At the optB88-vdW//rev-vdW-DF2 level, SiCl₂F₂* on Si-terminated NiSi₂(111) (remark: the same calculation in rev-vdW-DF2 missed its lab check on binding energies) shows a harmonic free energy of adsorption at 10 Pa (200 °C) of 0.78 eV, a harmonic free energy of adsorption at 10 Pa (300 °C) of 1.02 eV and a harmonic free energy of adsorption at 10 Pa (400 °C) of 1.25 eV.

According to r²SCAN+rVV10//rev-vdW-DF2, CH3OH adsorbed on Si-terminated C54-TiSi2(111) (remark: the same calculation in rev-vdW-DF2 missed its lab check on binding energies) has a harmonic free energy of adsorption at 10 Pa (200 °C) of 0.65 eV, a harmonic free energy of adsorption at 10 Pa (300 °C) of 0.89 eV and a harmonic free energy of adsorption at 10 Pa (400 °C) of 1.12 eV.

At the optB88-vdW//rev-vdW-DF2 level, CH₃CH₂CH₂N(CH₃)CH₃ adsorbed on the Ni/Si-terminated NiSi(111) surface (remark: the same calculation in rev-vdW-DF2 missed its lab check on binding energies) shows a harmonic free energy of adsorption at 10 Pa (200 °C) of -0.07 eV, a harmonic free energy of adsorption at 10 Pa (300 °C) of 0.21 eV and a harmonic free energy of adsorption at 10 Pa (400 °C) of 0.49 eV.

According to RPBE//rev-vdW-DF2, MoCl₄ adsorbed on the Si-terminated (101̄1) surface of hexagonal MoSi₂ (remark: the same calculation in rev-vdW-DF2 missed its lab check on binding energies; the surface itself rearranges; some starts fell apart, so it may be short-lived) has a harmonic free energy of adsorption at 10 Pa (200 °C) of 0.67 eV, a harmonic free energy of adsorption at 10 Pa (300 °C) of 0.95 eV and a harmonic free energy of adsorption at 10 Pa (400 °C) of 1.24 eV.

At the rev-vdW-DF2 level, the CH₃CHCH₂ adsorbate on Ru(101̄1) (remark: this method missed its lab check on binding energies) shows a harmonic free energy of adsorption at 10 Pa (200 °C) of -0.37 eV, a harmonic free energy of adsorption at 10 Pa (300 °C) of -0.11 eV and a harmonic free energy of adsorption at 10 Pa (400 °C) of 0.16 eV.

At the RPBE//rev-vdW-DF2 level, the NH₃ adsorbate on Rh(111) (remark: the same calculation in rev-vdW-DF2 missed its lab check on binding energies) shows a harmonic free energy of adsorption at 10 Pa (200 °C) of 0.55 eV, a harmonic free energy of adsorption at 10 Pa (300 °C) of 0.77 eV and a harmonic free energy of adsorption at 10 Pa (400 °C) of 0.98 eV.

At the r²SCAN+rVV10//rev-vdW-DF2 level, CH₃Br* on Si-terminated TaSi₂(101̄2) (remark: the same calculation in rev-vdW-DF2 missed its lab check on binding energies) shows a harmonic free energy of adsorption at 10 Pa (200 °C) of 0.63 eV, a harmonic free energy of adsorption at 10 Pa (300 °C) of 0.85 eV and a harmonic free energy of adsorption at 10 Pa (400 °C) of 1.07 eV.

According to rev-vdW-DF2, MoHCp(CO)3 adsorbed on Mo(110) (remark: this method missed its lab check on binding energies; some starts fell apart, so it may be short-lived) has a harmonic free energy of adsorption at 10 Pa (200 °C) of -3.91 eV, a harmonic free energy of adsorption at 10 Pa (300 °C) of -3.57 eV and a harmonic free energy of adsorption at 10 Pa (400 °C) of -3.23 eV.

According to r²SCAN+rVV10//rev-vdW-DF2, cyclo[C(CHCH₃)CHCHCHCH]* on Ni-terminated δ-Ni₂Si(100) (b < a < c setting) (remark: the same calculation in rev-vdW-DF2 missed its lab check on binding energies) has a harmonic free energy of adsorption at 10 Pa (200 °C) of -1.58 eV, a harmonic free energy of adsorption at 10 Pa (300 °C) of -1.29 eV and a harmonic free energy of adsorption at 10 Pa (400 °C) of -1.00 eV.

At the optB88-vdW//rev-vdW-DF2 level, Al(C₂H₅)F₂ adsorbed on the Al/Co-terminated CoAl(110) surface (remark: the same calculation in rev-vdW-DF2 missed its lab check on binding energies) shows a harmonic free energy of adsorption at 10 Pa (200 °C) of -0.46 eV, a harmonic free energy of adsorption at 10 Pa (300 °C) of -0.18 eV and a harmonic free energy of adsorption at 10 Pa (400 °C) of 0.09 eV.

According to r²SCAN+rVV10//rev-vdW-DF2, HCHO adsorbed on Si-terminated MnP-type RhSi(011) (axes b < a < c) (remark: the same calculation in rev-vdW-DF2 missed its lab check on binding energies) has a harmonic free energy of adsorption at 10 Pa (200 °C) of -0.54 eV, a harmonic free energy of adsorption at 10 Pa (300 °C) of -0.28 eV and a harmonic free energy of adsorption at 10 Pa (400 °C) of -0.02 eV.

According to r²SCAN+rVV10//rev-vdW-DF2, cyclo[CH₂CH₂CH₂CH₂CH₂]* on Al/Ni-terminated NiAl(110) (remark: the same calculation in rev-vdW-DF2 missed its lab check on binding energies) has a harmonic free energy of adsorption at 10 Pa (200 °C) of 0.71 eV, a harmonic free energy of adsorption at 10 Pa (300 °C) of 0.93 eV and a harmonic free energy of adsorption at 10 Pa (400 °C) of 1.15 eV.

At the r²SCAN+rVV10//rev-vdW-DF2 level, HCN adsorbed on the Al/Sc-terminated Al₃Sc(111) surface (remark: the same calculation in rev-vdW-DF2 missed its lab check on binding energies) shows a harmonic free energy of adsorption at 10 Pa (200 °C) of -0.72 eV, a harmonic free energy of adsorption at 10 Pa (300 °C) of -0.46 eV and a harmonic free energy of adsorption at 10 Pa (400 °C) of -0.21 eV.

At the rev-vdW-DF2 level, SiCl₃CH₃ adsorbed on the Co/Si-terminated CoSi(100) surface (remark: this method missed its lab check on binding energies; an adsorbed state has a lower form, perhaps behind a barrier) shows a harmonic free energy of adsorption at 10 Pa (200 °C) of 0.56 eV, a harmonic free energy of adsorption at 10 Pa (300 °C) of 0.81 eV and a harmonic free energy of adsorption at 10 Pa (400 °C) of 1.05 eV.

At the rev-vdW-DF2 level, the SiH₃Br adsorbate on W(110) (remark: this method missed its lab check on binding energies; some starts fell apart, so it may be short-lived) shows a harmonic free energy of adsorption at 10 Pa (200 °C) of -1.57 eV, a harmonic free energy of adsorption at 10 Pa (300 °C) of -1.31 eV and a harmonic free energy of adsorption at 10 Pa (400 °C) of -1.06 eV.

At the r²SCAN+rVV10//rev-vdW-DF2 level, MoO₂Br₂* on Si-terminated Mo₃Si(110) (remark: the same calculation in rev-vdW-DF2 missed its lab check on binding energies) shows a harmonic free energy of adsorption at 10 Pa (200 °C) of -2.14 eV, a harmonic free energy of adsorption at 10 Pa (300 °C) of -1.84 eV and a harmonic free energy of adsorption at 10 Pa (400 °C) of -1.55 eV.

According to r²SCAN+rVV10//rev-vdW-DF2, AlF₃* on Al-terminated RuAl(100) (remark: the same calculation in rev-vdW-DF2 missed its lab check on binding energies) has a harmonic free energy of adsorption at 10 Pa (200 °C) of -1.72 eV, a harmonic free energy of adsorption at 10 Pa (300 °C) of -1.46 eV and a harmonic free energy of adsorption at 10 Pa (400 °C) of -1.20 eV.

At the RPBE//rev-vdW-DF2 level, AlCpCl2 adsorbed on Al/Ir-terminated IrAl(110) (remark: the same calculation in rev-vdW-DF2 missed its lab check on binding energies) shows a harmonic free energy of adsorption at 10 Pa (200 °C) of 0.17 eV, a harmonic free energy of adsorption at 10 Pa (300 °C) of 0.48 eV and a harmonic free energy of adsorption at 10 Pa (400 °C) of 0.79 eV.

According to optB88-vdW//rev-vdW-DF2, CH₃I(ads) on Si-terminated WSi₂(112), tetragonal phase (remark: the same calculation in rev-vdW-DF2 missed its lab check on binding energies) has a harmonic free energy of adsorption at 10 Pa (200 °C) of 0.53 eV, a harmonic free energy of adsorption at 10 Pa (300 °C) of 0.74 eV and a harmonic free energy of adsorption at 10 Pa (400 °C) of 0.95 eV.

According to rev-vdW-DF2, atomic iodine adsorbed on the Si-terminated (210) surface of TiSi (b < c < a setting) (remark: this method missed its lab check on binding energies) has a harmonic free energy of adsorption at 10 Pa (200 °C) of -1.74 eV, a harmonic free energy of adsorption at 10 Pa (300 °C) of -1.54 eV and a harmonic free energy of adsorption at 10 Pa (400 °C) of -1.34 eV.

At the rev-vdW-DF2 level, cyclo[C(CHCH₃)CHCHCHCH](ads) on Ir(211) (remark: this method missed its lab check on binding energies) shows a harmonic free energy of adsorption at 10 Pa (200 °C) of -2.48 eV, a harmonic free energy of adsorption at 10 Pa (300 °C) of -2.17 eV and a harmonic free energy of adsorption at 10 Pa (400 °C) of -1.86 eV.

At the rev-vdW-DF2 level, CH3C(O)CHCCH2 adsorbed on Si-terminated IrSi(011) (axes b < a < c) (remark: this method missed its lab check on binding energies) shows a harmonic free energy of adsorption at 10 Pa (200 °C) of -1.35 eV, a harmonic free energy of adsorption at 10 Pa (300 °C) of -1.03 eV and a harmonic free energy of adsorption at 10 Pa (400 °C) of -0.70 eV.

According to r²SCAN+rVV10//rev-vdW-DF2, SiH₂F₂* on Si-terminated CoSi₂(111) (remark: the same calculation in rev-vdW-DF2 missed its lab check on binding energies) has a harmonic free energy of adsorption at 10 Pa (200 °C) of 0.85 eV, a harmonic free energy of adsorption at 10 Pa (300 °C) of 1.06 eV and a harmonic free energy of adsorption at 10 Pa (400 °C) of 1.27 eV.

At the optB88-vdW//rev-vdW-DF2 level, SiH2F2 adsorbed on Si-terminated ZrSi2(021) (axes c < a < b) (remark: the same calculation in rev-vdW-DF2 missed its lab check on binding energies) shows a harmonic free energy of adsorption at 10 Pa (200 °C) of 0.81 eV, a harmonic free energy of adsorption at 10 Pa (300 °C) of 1.04 eV and a harmonic free energy of adsorption at 10 Pa (400 °C) of 1.26 eV.

At the optB88-vdW//rev-vdW-DF2 level, SiH₃N(CH₃)₂ on CsCl-structured RuSi(110), mixed Ru/Si termination (remark: the same calculation in rev-vdW-DF2 missed its lab check on binding energies) shows a harmonic free energy of adsorption at 10 Pa (200 °C) of -0.49 eV, a harmonic free energy of adsorption at 10 Pa (300 °C) of -0.20 eV and a harmonic free energy of adsorption at 10 Pa (400 °C) of 0.10 eV.